crystal & case & theory & remark & result \\
\hline
a-SiO₂ with F at an areal density of 4.1 × 10¹⁴ cm⁻² & etch step (*O)2SiF2 + CHF3(g) → (*O)SiF3 + *OCHF2 (CHF3 breaking the Si-O back bond), reacting Si: initial d(Si-F) = 1.56, 1.58 Å, d(Si-O) = 1.60, 1.61 Å, 1.61 Å bond broken, 1.45 nm² supercell & r2SCAN+rVV10 & this method missed its lab check on barriers; one patch of a glass that a learned potential made; one site of one small amorphous model; the surface is metastable, as it has a lower form & intrinsic activation barrier (referenced to the adsorbed reactants) 2.54 eV; transition state energy ETS referenced to the free reactants 2.16 eV; reverse barrier height 2.33 eV; overall activation barrier ΔE‡ (largest uphill difference between any state and a subsequent one) 2.54 eV \\
Si(111) with each surface Si atom capped by one hydrogen atom & reaction Si-H* + ZrCl4 → Si-ZrCl3* + HCl (ligand exchange on a hydrogen-ended surface), A_cell = 1.15 nm² & r2SCAN+rVV10 & not checked against measurements & transition-state energy above the adsorbed reactants 1.98 eV; transition state energy ETS referenced to the non-interacting reactants 1.60 eV; Ea,rev (from adsorbed products) 0.33 eV; overall ΔE‡ including the desorption step (greatest rise from any state to any that follows it) 1.98 eV \\
β-Si₃N₄(0001) surface terminated with 6.0 OH nm⁻² and 6.0 NH nm⁻² & reaction Ru(tmm)(CO)3 → Ru(tmm)(CO)2* + CO (Ru(tmm)(CO)3 = tricarbonyl(trimethylenemethane)ruthenium), in-plane cell area 1.50 nm² & ωB97M-V//r2SCAN+rVV10 & r2SCAN+rVV10 missed its lab check on barriers; the slab has a lower form & ΔE‡ (from the adsorbed state) 1.74 eV; ΔETS (vs. separated reactants) 1.04 eV \\
Mo(110) with 3.6 O per nm² on its terrace & etch step *MoO2 + *O → MoO3(g) (the Mo is an adatom, and takes O from the terrace), 1.12 nm² cell & r2SCAN+rVV10 & not checked against measurements; a lower path may exist & activation energy 1.40 eV; backward barrier from an intermediate 0.42 eV; Ea,overall (largest rise from any state to a later one, incl. desorption) 7.55 eV \\
bare Ge(100), with buckled dimers (p(2×2)) & etch step (*Ge)2(*GeF)GeF → (*Ge)2GeF2 + *Ge (F moving from its neighbour; once the site has reacted with 1 F2), 1.28 nm² cell & HSE06-D3(BJ)//r2SCAN+rVV10 & r2SCAN+rVV10 missed its lab check on barriers & activation energy 1.50 eV; activation energy of the reverse reaction 0.36 eV \\
otherwise clean 1 ML Ge/Si(001)-(2×1) & reaction Cl* + H* → HCl(g) (recombinative desorption) at neighbouring atoms of two dimers in one row (Ge-Cl and Ge-H), in-plane supercell area 2.36 nm² & HSE06-D3(BJ)//r2SCAN+rVV10 & r2SCAN+rVV10 missed its lab check on barriers & activation energy 1.29 eV; activation energy of the reverse reaction starting from the adsorbed products 0.01 eV; Ea,overall incl. desorption (largest energy increase from any state to a later one) 1.71 eV \\
bare Co(0001) slab & reaction WF6 → WF5* + F*, in-plane cell area 0.84 nm² & optB88-vdW//r2SCAN+rVV10 & r2SCAN+rVV10 missed its lab check on barriers; a higher saddle may lie on the way & ΔE‡ (from the adsorbed state) 0.03 eV; ΔETS (vs. separated reactants) -0.28 eV \\
amorphous Al2O3 with 7.2 OH per nm² & reaction Mo(C6H6)2 → Mo(C6H6)* + C6H6, 1.11 nm² cell & r2SCAN+rVV10 & this method missed its lab check on barriers; a higher saddle may lie on the way; a lower path may exist; one patch of a glass that a learned potential made; the slab has a lower form & ΔE‡ (from the adsorbed state) 1.83 eV \\